Simulation summary

1. the aqueous conversion of [Sb(SO4)(OH)(H2O)2] (seesaw, singlet, ligand bound by 1 sulfuryl O) to [Sb(HSO4)(OH)2(H2O)] (seesaw, singlet, ligand bound by 1 sulfuryl O, protonated at sulfuryl O), balanced by liquid water; ligand, in any protonation state: sulfate: PBE0-D3(BJ)/SMD//B3LYP-D4 with no outer waters (remark: not checked against measurements) change in standard Gibbs free energy at 25 °C -2.6 kJ/mol